First-principles data

Task: estimate the DFT-HSE06 result for a neutral Pd-on-Nb antisite defect (site 1 of 2) in Ti4Nb3Pd intermetallic (Pmmm) (32-atom simulation cell).
Answer: electronic DOS in a window of about ±0.4 eV centered on the Fermi energy 1.065 states/eV per atom

Q: What does DFT-PBEsol give for a neutral Co-on-Pt antisite in Ir2CoPt (R3m) (36-atom cell)?
A: The electronic DOS in a window of about ±0.4 eV centered on the Fermi energy is 1.181 states/eV per atom, the spin polarization ratio near the Fermi energy is -17.15 %, the total spin magnetic moment of the cell is 17.04 μ_B and the maximum spin magnetic moment on a single atom is 1.812 μ_B.

Q: What does DFT-HSE06 give for a Ti-on-Sc substitution in scandium zirconium oxide ScZr3O (Pm-3m) (on 1 of 8 sublattice sites)?
A: The electronic DOS in a window of about ±0.4 eV centered on the Fermi energy is 0.698 states/eV per atom.

Task: estimate the DFT-r2SCAN result for a Bi-on-Co substitution in B2 TiCo (on 1 of 16 sublattice sites).
Answer: electronic DOS in a window of about ±0.4 eV centered on the Fermi energy 0.727 states/eV per atom, spin polarization ratio near the Fermi energy 60.95 % and maximum spin magnetic moment on a single atom 1.527 μ_B

Q: What does BEEF-vdW give for a Cl-on-Te substitution (site 1 of 2) in Sc8Bi3AsTe4 (R-3m) (on 1 of 8 sublattice sites)?
A: The electronic DOS in a window of about ±0.4 eV centered on the Fermi energy is 0.585 states/eV per atom.

Q: What does r2SCAN+D3(BJ)-ATM give for the vanadium tantalum molybdenum oxide VTaMo2O10 (P4mm)?
A: The electronic DOS in a window of about ±0.4 eV centered on the Fermi energy is 0.261 states/eV per atom, the spin polarization ratio near the Fermi energy is 3.74 % and the maximum spin magnetic moment on a single atom is 0.752 μ_B.

Q: What does DFT-r2SCAN give for Ca2Pd3AgSb4 (P-4m2)?
A: The electronic DOS in a window of about ±0.4 eV centered on the Fermi energy is 0.374 states/eV per atom.

Task: estimate the DFT-HSE06 result for Pd2Cu3Ga8 intermetallic (Cmmm).
Answer: electronic DOS in a window of about ±0.4 eV centered on the Fermi energy 0.251 states/eV per atom

Q: What does DFT-r2SCAN give for a neutral Nb-on-Mn antisite defect (site 1 of 4) in NbMn8Ru3 intermetallic (P3m1) (36-atom simulation cell)?
A: The electronic DOS in a window of about ±0.4 eV centered on the Fermi energy is 0.995 states/eV per atom.

Q: What does WC give for the titanium ruthenium silicide Ti12RuSi23 (P2)?
A: The electronic DOS in a window of about ±0.4 eV centered on the Fermi energy is 0.432 states/eV per atom.

Q: What does DFT-r2SCAN give for the zirconium titanium silicide Zr2TiSi2 (P4/mbm)?
A: The electronic DOS in a window of about ±0.4 eV centered on the Fermi energy is 0.814 states/eV per atom.

Q: What does OFR2 give for a Pt-on-Ni substitution (next to 12 Ni) in CoNi7 intermetallic (Fm-3m) (on 1 of 28 sublattice sites)?
A: The electronic DOS in a window of about ±0.4 eV centered on the Fermi energy is 1.272 states/eV per atom, the spin polarization ratio near the Fermi energy is -70.56 %, the total spin magnetic moment of the cell is 25.11 μ_B and the maximum spin magnetic moment on a single atom is 1.794 μ_B.

Task: estimate the LDA+U result for a Cu-on-Rh substitution in SmRh2 intermetallic (Fd-3m) (25% Cu-doped) (remark: doubtful: the cells may be in different spin or electronic states, so their differences needn't come from the stated change).
Answer: electronic DOS in a window of about ±0.4 eV centered on the Fermi energy 1.345 states/eV per atom, spin polarization ratio near the Fermi energy 56.26 %, total spin magnetic moment of the cell 10.53 μ_B and maximum spin magnetic moment on a single atom 5.240 μ_B

Q: What does DFT (LDA) give for ordered Sc1.5Al0.5N (P63/mmc)?
A: The electronic DOS in a window of about ±0.4 eV centered on the Fermi energy is 0.395 states/eV per atom.

Task: estimate the LAK result for a neutral Pt monovacancy in MgScPt intermetallic (Pnma) (24-atom simulation cell).
Answer: electronic DOS in a window of about ±0.4 eV centered on the Fermi energy 0.627 states/eV per atom

Task: estimate the HISS result for Sr5Pd2Ag intermetallic (Fmmm).
Answer: electronic DOS in a window of about ±0.4 eV centered on the Fermi energy 0.504 states/eV per atom